Compound; Space group; System; Method; Median mean free path Λ of thermal energy carriers [nm]; Median group speed of heat-conducting phonon modes [km/s]; Median relaxation time τ of the heat carriers [ps]
BaCo2(PO4)2; R-3, no. 148; calculated at 300 K; r2SCAN+U; 14; 2.7; 6.4
Ca2MnTiO6; P21/c, no. 14; calculated at 300 K; r2SCAN+U; 30; 4.4; 7.1